Calculated properties

free-standing (112) slab of tetragonal (P42/nmc) Hf0.5Zr0.5O2 with 8 cation layers, indexed on a 3.6 × 3.6 × 5.2 Å cell, Hf and Zr in alternate planes, at -1.5% biaxial strain, bare / HSE06 on r2SCAN+rVV10 geometries (remark: not checked against measurements) / surface energy per unit area (mean of both faces, relative to the equally strained crystal) 1.57 J m-2 / ΔE vs. unstrained bulk m-phase (P21/c) 574.6 meV per cation / relative energy of the identically strained bulk counterpart (unstrained monoclinic P21/c bulk taken as zero) 138.0 meV per cation / absolute vacuum-level difference between the two surfaces 0.05 eV
a free-standing (011) film of 8 cation layers cut from polar orthorhombic (Pca21) HfO2, polar axis c, with 4 H2O taken up on each face and 1 × (H⁺ taken off on the positive face and H⁺ added on the negative face) per 37 Å² cell / PBEsol on r2SCAN+rVV10 geometries (remark: not checked against measurements) / surface energy per unit area (mean of both faces, relative to the crystal and free H2O at 0 K) -0.56 J m-2 / total energy referenced to the bulk monoclinic (P21/c) crystal and isolated H2O molecules at T = 0 K -101.5 meV per cation / relative energy of the parent bulk polymorph, referenced to bulk monoclinic P21/c 60.0 meV per cation
substrate-free ZrO2 film 5 cation layers thick, cut parallel to the (111) plane of the non-polar Pbcn crystal, indexed on a 5.0 × 5.6 × 5.2 Å cell, with 4 H2O taken up on each face per 48 Å² cell / LDA on r2SCAN+rVV10 geometries (remark: the same calculation in r2SCAN+rVV10 missed its lab check; the Pbcn crystal isn't quite a minimum) / surface energy per unit area (mean of both faces, relative to the crystal and free H2O at 0 K) -0.65 J m-2 / adsorption energy per H2O relative to the bare film (negative if favorable) -1.579 eV